First-principles data

monoclinic Ge7Si9 [Pm] / r²SCAN / static k value: 13
Ba2Sr3CaS6 [C2/m] / r²SCAN and r²SCAN+rVV10 / static k value: 12
orthorhombic KF·2H2O [Pmc21] / r²SCAN and r²SCAN+rVV10 / static k value: 4
orthorhombic potassium calcium bromide (KCaBr3) [Pnma] / r²SCAN and r²SCAN+rVV10 / static k value: 7